| Compound | System | Theory | Remark | Result |
|---|---|---|---|---|
| SiF2I(ads) → SiFI(ads) + F(ads) on Ni-terminated δ-Ni2Si(100) (axes b < a < c) | - | rev-vdW-DF2 | this method missed its lab check; a bond is so stretched that an adsorbate may be little more than its pieces | activation barrier from the adsorbed reactant 1.23 eV |
| reaction Al(acac)(CH3)* → Al(acac)* + CH3* on Mo(321) | acac: acetylacetonate | optB88-vdW//rev-vdW-DF2 | the same calculation in rev-vdW-DF2 missed its lab check | activation barrier from the adsorbed reactant 0.28 eV |
| reaction Ru(hfac)2(CO)* → Ru(hfac)2* + CO* on Ru(0001) | hfac: hexafluoroacetylacetonate | rev-vdW-DF2 | this method missed its lab check; a much lower path may exist | activation barrier from the adsorbed reactant 1.54 eV |
| decomposition of adsorbed CNH2 to adsorbed NH2 and adsorbed atomic carbon on Ni/Si-terminated NiSi(111) | - | optB88-vdW//rev-vdW-DF2 | the same calculation in rev-vdW-DF2 missed its lab check | activation barrier from the adsorbed reactant 0.78 eV |
| the reaction Al(CH3CH(CH2)CH3)2(iPr-amd)* → Al(CH3CH(CH2)CH3)2* + iPr-amd* on Al-terminated θ-CuAl2(001) | iPr-amd: N,N'-diisopropylacetamidinate | r2SCAN+rVV10//rev-vdW-DF2 | the same calculation in rev-vdW-DF2 missed its lab check | activation barrier from the adsorbed reactant 0.48 eV; energy of the transition state relative to the gas-phase reactant -0.62 eV |
| decomposition of adsorbed COH to adsorbed OH and adsorbed atomic carbon on Co/Si-terminated CoSi2(110) | - | RPBE//rev-vdW-DF2 | the surface itself rearranges | activation barrier from the adsorbed reactant 1.29 eV |
| reaction Al(EtCp)Cl2* → Al(EtCp)Cl* + Cl* on Al/Co-terminated CoAl(110) | - | rev-vdW-DF2 | this method missed its lab check | activation barrier from the adsorbed reactant 0.08 eV; energy of the transition state relative to the gas-phase reactant -3.16 eV |
| surface decomposition of SiH2Cl2* to SiHCl2* + H* on the Si termination of tetragonal-phase WSi2(112) | - | rev-vdW-DF2 | this method missed its lab check | activation barrier from the adsorbed reactant 0.25 eV; energy of the transition state relative to the gas-phase reactant -0.13 eV |
| reaction Ir(acac)(CO)2* → Ir(CO)2* + acac* on Si-terminated IrSi(011) (axes b < a < c) | acac: acetylacetonate | RPBE//rev-vdW-DF2 | the top lies below the separated reactants or products | activation barrier from the adsorbed reactant -0.05 eV; energy of the transition state relative to the gas-phase reactant -0.73 eV |
| dissociation of adsorbed HBr into adsorbed Br and H atoms on the Si-terminated (021) surface of C49-TiSi2 (lattice constants a < c < b) | - | r2SCAN+rVV10//rev-vdW-DF2 | the same calculation in rev-vdW-DF2 missed its lab check | activation barrier from the adsorbed reactant 0.02 eV; energy of the transition state relative to the gas-phase reactant -0.25 eV |
| dissociation of adsorbed RhCl(PF3)2 into adsorbed Rh(PF3)2 and Cl on Cl-precovered Rh(111) (2.5 Cl atoms per nm²) | 1.57 nm² cell | r2SCAN+rVV10//rev-vdW-DF2 | the same calculation in rev-vdW-DF2 missed its lab check on clean surfaces' barriers; it may split as it lands; the slab's lower magnetic state isn't used | activation barrier from the adsorbed reactant 0.09 eV |
| reaction Rh(CH3CH(CH2)CH3)(CO)2* → Rh(CH3C(CH2)CH3)(CO)2* + H* on Al/Rh-terminated RhAl(110) | - | optB88-vdW//rev-vdW-DF2 | the same calculation in rev-vdW-DF2 missed its lab check; the barrier may be too low, as DFT didn't follow the whole path | activation barrier from the adsorbed reactant 0.38 eV |
| fragmentation of surface-bound SiH2N(C(CH3)(NCH3))(CH3) into SiH2 and N,N'-dimethylacetamidinate (Me-amd) adsorbates on MnP-type RhSi(011) with silicon termination (lattice constants b < a < c) | Me-amd: N,N'-dimethylacetamidinate | optB88-vdW//rev-vdW-DF2 | the same calculation in rev-vdW-DF2 missed its lab check | activation barrier from the adsorbed reactant 0.44 eV |
| reaction Ti(CH3CH(CH2)CH3)(N(CH3)2)2Cl* → Ti(CH3C(CH2)CH3)(N(CH3)2)2Cl* + H* on Al-terminated Al3Ti(110) | - | rev-vdW-DF2 | this method missed its lab check; further bonds break past the saddle | activation barrier from the adsorbed reactant 1.13 eV |
| reaction Co(CH3NC(CH3)NCH2)(Me-amd)* → Co(Me-amd)* + CH3NC(CH3)NCH2* on Co(0001) | Me-amd: N,N'-dimethylacetamidinate | RPBE//rev-vdW-DF2 | - | activation barrier from the adsorbed reactant 0.72 eV |
| the reaction Al(N(CH3)2)(iPr-amd)* → Al(iPr-amd)* + N(CH3)2* on Al/Ni-terminated NiAl(110) | iPr-amd: N,N'-diisopropylacetamidinate | rev-vdW-DF2 | this method missed its lab check; the saddle has no imaginary mode on a rigid slab; the saddle is mainly another motion than the bond's breaking | activation barrier from the adsorbed reactant 1.02 eV |